We ran r2SCAN+rVV10 on BiCdO2At (#11) and found that its mean Bader charge (Bi) is 1.78 e, its mean Bader charge (Cd) is 1.18 e, its mean Bader charge (O) is -1.23 e and its mean Bader charge (At) is -0.50 e.
We ran r2SCAN+U+rVV10 on C6H20CuNiO16 (#2) and found that its electrons per atom (filled shells, C 2p) is 2.2, its band centre from the valence band top (filled shells, C 2p) is -6.23 eV, its electrons per atom (filled shells, O 2p) is 4.9 and its band centre from the valence band top (filled shells, O 2p) is -4.61 eV.
When Sr2CeHfAs4 (#10) is calculated with r2SCAN+rVV10, the volume is 26.3 Å³ per atom.
We ran r2SCAN+U on orthorhombic GdCrO3 and found that its quadrupole coupling size (Cr) is 2.38 MHz and its highest NQR line (Cr) is 1.35 MHz.
We ran HSE06 on MgZrNi2Bi2 (#122) and found that its calculated least direct gap is 0.34 eV, its calculated band gap with spin-orbit coupling is 0.31 eV and its calculated least direct gap with spin-orbit coupling is 0.32 eV.
We ran r2SCAN on Cr4SnGeC2 (#187) and found that its field gradient Vzz (Sn) is -23.3 ×10²¹ V/m², its field gradient's asymmetry (Sn) is 0.00, its field gradient Vzz (Ge) is -18.7 ×10²¹ V/m², its field gradient's asymmetry (Ge) is 0.00, its quadrupole coupling size (Ge) is 88.7 MHz and its highest NQR line (Ge) is 14.8 MHz.
When Ta6Cr7 (#166) is calculated with r2SCAN, the volume is 14.6 Å³ per atom.
When Ag4Cl5 (#2) is calculated with r2SCAN+rVV10, the resistivity times mean free path along worst axis is 129 ×10⁻¹⁶ Ω m².
We ran r2SCAN on Eu2AlH7 (C2/c) and found that its mean Bader charge (Eu) is 1.47 e, its mean Bader charge (Al) is 2.34 e and its mean Bader charge (H) is -0.75 e.
We ran r2SCAN on Pr2H4S (#166) (remark: 4f levels left out) and found that its energy above hull is 0.0 meV/atom and its density is 5.38 g/cm³.
We ran r2SCAN on CaGeAs (#129) and found that its states at the Fermi level per eV per atom of its element (Ca 3d) is 0.11, its states at the Fermi level per eV per atom of its element (Ge 4s) is 0.044, its states at the Fermi level per eV per atom of its element (Ge 4p) is 0.32, its states at the Fermi level per eV per atom of its element (As 4s) is 0.003 and its states at the Fermi level per eV per atom of its element (As 4p) is 0.28.
We ran r2SCAN on CoAl2 (Fddd) and found that its nearest neighbours (Co–Al) is 2.41 Å.
We ran r2SCAN+rVV10 on SnSeS (#31) and found that its energy above hull is 8 meV/atom, its cohesive energy is 3.56 eV/atom, its density is 5.12 g/cm³ and its formation energy with spin-orbit coupling is -0.469 eV/atom.
We ran r2SCAN on Mo2FeNi3 (#194) and found that its field gradient Vzz (Mo) is -3.68 ×10²¹ V/m², its field gradient's asymmetry (Mo) is 0.00, its quadrupole coupling size (Mo) is 1.96 MHz, its highest NQR line (Mo) is 0.588 MHz, its field gradient Vzz (Fe) is -1.88 ×10²¹ V/m² and its field gradient's asymmetry (Fe) is 0.00.
We ran r2SCAN on LaAg2GaAl (#129) and found that its width of hyperbolic range is 0.00 eV and its mean interband ε2 from 800 to 2500 nm is 34.
We ran HSE06 on NaBa2Ni3O6 (#12) and found that its sizes of the largest moments within atomic spheres (Ni) is 0.78 μB.